Calculated properties

Q: What does r2SCAN+rVV10 give for an unsupported (011) nanosheet comprising 4 cationic layers of orthorhombic Pca21-ZrO₂ (polar axis along c, 3 H₂O adsorbed on each surface and 1 H⁺ transferred from the positive to the negative surface per 38 Å² cell) (remark: not checked against measurements)?
A: The normalised mid-film polar displacement δ/δ_bulk along the bulk displacement direction is 106 %, the mid-film cation–anion polar displacement (in-plane magnitude) is 0.219 Å and the polar displacement of cations relative to anions at the film center, toward the positive surface is 0.220 Å.

Q: What does r2SCAN+rVV10 give for a free-standing (111) film of 5 cation layers cut from polar orthorhombic (Pca21) HfO2 (polar axis c, bare) (remark: not checked against measurements)?
A: The normalised mid-film polar displacement δ/δ_bulk along the bulk displacement direction is 76 %, the mid-film cation–anion polar displacement (in-plane magnitude) is 0.220 Å and the polar displacement of cations relative to anions at the film center, toward the positive surface is 0.068 Å.

Task: estimate the r2SCAN+rVV10 result for a free-standing (011) film of 8 cation layers cut from polar orthorhombic (Pca21) Hf0.5Zr0.5O2 (polar axis c, Hf and Zr in alternate planes, at +3% biaxial strain, with 1 × (OH⁻ added on the positive face and H⁺ added on the negative face) per 40 Å² cell) (remark: not checked against measurements).
Answer: normalised mid-film polar displacement δ/δ_bulk along the bulk displacement direction 110 %, mid-film cation–anion polar displacement (in-plane magnitude) 0.197 Å and polar displacement of cations relative to anions at the film center, toward the positive surface 0.201 Å